First-principles data

Compound	Theory	Remark	Result
PtIn₂/AlN(0001̄) Schottky junction	r²SCAN	-	interface energy 2.12 J/m²
P4/nmm BiOCl(001) on P63/mmc Ti(10-11)	r2SCAN+rVV10	an idealized interface; this method failed its lab check	inverse interface capacitance with frozen ions 0.7 m²/F; added equivalent oxide thickness with frozen ions 0.2 Å
CuAl/GaN(0001̄) Schottky junction	r²SCAN	-	interface energy -0.17 J/m²
V₅Si₃/SiGe(100) Schottky junction	r²SCAN	-	interface energy 1.71 J/m²
Im-3m Nb(100) on Pbca ZnAs(100)	r2SCAN+rVV10	-	shortest distance across 2.55 Å; interface dipole -1.32 eV
R3̄m CaCN₂(011̄2)/P3̄m1 BaMg₂P₂(0001)	r2SCAN+rVV10 with HSE06 band edges	-	valence offset (film less substrate) -2.00 eV; conduction offset (film less substrate) 1.10 eV
amorphous Si0.9Dy0.1O1.95 on monolayer WS2	r²SCAN	a learned potential made the glass; this method failed its lab check	insulator density 2.776 g/cm³; insulator's optical permittivity 2.263
Pb0.5Sr0.5TiO3–SrTiO3 heterointerface, (001) orientation, at the in-plane lattice constant of Pb0.5Sr0.5TiO3	a dielectric-dependent hybrid+SOC	-	hole barrier from the first layer into the second 0.818 eV; calculated first layer's gap 2.560 eV; calculated second layer's gap 3.439 eV
P4̄m2 AlInAs₂(112) [zincblende (110)]/I4₁/amd ScVO₄(101) interface	r2SCAN+rVV10	-	work of separation 0.57 J/m²; shortest distance across 1.85 Å; interface dipole 1.36 eV
Cd₀.₉₃₇₅Zn₀.₀₆₂₅Se–AlSb heterointerface, (110) orientation, at the in-plane lattice constant of GaSb	HSE06+SOC	-	hole barrier from the first layer into the second -1.240 eV; calculated first layer's gap 1.394 eV; calculated second layer's gap 1.433 eV
BePd on GaN(0001)	r2SCAN with HSE06 band edges	this method failed its lab check	electron barrier 0.55 eV; hole barrier 2.60 eV
P6₃/mmc Pt₂B(0001)/Pm3̄m ThTe(110) interface	r2SCAN+rVV10	-	work of separation 3.03 J/m²; shortest distance across 2.75 Å; contact potential 2.75 eV
Cu on H-terminated diamond(111)	r²SCAN	-	interface energy 0.48 J/m²
Fm3̄m CsF(100)/F4̄3m InSb(100) interface	r2SCAN+rVV10	-	work of separation 0.33 J/m²; shortest distance across 2.14 Å; interface dipole -1.47 eV
phosphorene/GeI₂ van der Waals heterostructure	r2SCAN+rVV10	-	binding energy 13.87 meV/Å²; spacing 3.63 Å; interface dipole 0.101 eV
P63/mmc C(0001) on P-6m2 InSe(0001)	r2SCAN+rVV10	this method failed a lab check: work of separation	work of separation 0.28 J/m²
I41/amd CaCrO4(100) on P42/mnm MgF2(100)	r2SCAN+rVV10	-	work of separation 0.31 J/m²; shortest distance across 2.09 Å; interface dipole -0.65 eV
P4/mmm NbIr(101)/Cmc2₁ Si₂N₂O(010)	r2SCAN+rVV10 with HSE06 band edges	this method failed a lab check: a barrier's change between two metals on one substrate	electron barrier 3.85 eV; hole barrier 2.80 eV
P3₂21 SiO₂(011̄1)/P6₃/mmc Ti(101̄0) interface	r2SCAN+rVV10	this method missed its lab check	electronic permittivity of the film along the normal 2.46
C2/c SrAl₄O₇(100)/R3̄m Sr₃P₂O₈(0001)	r2SCAN+rVV10 with HSE06 band edges	-	valence offset (film less substrate) 0.03 eV; conduction offset (film less substrate) -1.91 eV
crystalline TaW/a-ZrO₂, interfacial oxygen 4.5 nm⁻²	r²SCAN	a learned potential made the glass; this method failed its lab check	effective work function 3.985 eV
Re/c-BN(001) Schottky junction	r2SCAN with HSE06 band edges	this method failed its lab check	electron barrier 3.23 eV; hole barrier 2.55 eV
Hf₂Ga₃/c-BN(110) Schottky junction	r²SCAN	-	interface energy 2.89 J/m²
Zr₂Rh/3C-SiC(110) Schottky junction	r2SCAN with HSE06 band edges	this method failed its lab check	electron barrier 0.60 eV; hole barrier 1.62 eV
P3̄m1 Tm₂O₂S(0001)/R3̄m RbLaS₂(0001)	r2SCAN+rVV10 with HSE06 band edges	4f levels left out	valence offset (film less substrate) -2.84 eV; conduction offset (film less substrate) -2.14 eV
R3̄m As(0001)/Pm3̄m Ca₃SnO(110) interface	r2SCAN+rVV10	-	shortest distance across 2.75 Å; interface dipole 2.29 eV
I4̄2d ZnSiAs₂(100)/P4̄m2 AlGaAs₂(001) [zincblende (100)], coincidence cell 4	r2SCAN+rVV10 with dielectric-dependent hybrid r2SCAN band edges	not checked against measurements	valence offset (film less substrate) 0.20 eV; conduction offset (film less substrate) 0.12 eV
F4̄3m Li₂AgSb(110)/Pm3̄m KZnF₃(110)	r2SCAN+rVV10 with HSE06 band edges	-	valence offset (film less substrate) 5.71 eV; conduction offset (film less substrate) 0.00 eV
Cmce Bi₂TeO₆(110)/P3̄m1 Nd₂O₂S(0001)	r2SCAN+rVV10 with HSE06 band edges	4f levels left out	valence offset (film less substrate) -1.14 eV; conduction offset (film less substrate) -2.07 eV
P6/mmm SrPd₅(0001)/Pm3̄m MgAg(111) interface	r2SCAN+rVV10	-	work of separation 3.19 J/m²; shortest distance across 2.51 Å; contact potential 1.66 eV
Pm-3n W(100) on Fm-3m Al(100)	r2SCAN+rVV10	-	work of separation 4.48 J/m²; shortest distance across 2.46 Å; contact potential 0.08 eV
C2/m Sr2Ru3O10(100) on Pmc21 AlInN2(010) [wurtzite (10-10)]	r2SCAN+rVV10 with HSE06 band edges	this method failed a lab check: a barrier's change between two metals on one substrate	electron barrier 1.94 eV; hole barrier 0.58 eV